Simulation summary

a (110)-oriented Ag2MgSiSe4 surface (Pc) was studied in r2SCAN+rVV10, where its surface formation energy equals 0.38 J/m^2.
a (010)-oriented ScSbO4 surface (Cmmm) was studied in r2SCAN, where its surface formation energy equals 0.78 J/m^2.
Within r2SCAN, a (001)-oriented Ca2Pd5As2 surface (P4/mmm) is found to have a surface formation energy of 0.76 J/m^2.
a (010)-oriented Y6GaTe3Se2 surface (C2/m) was studied in r2SCAN+rVV10, where its surface formation energy equals 0.97 J/m^2.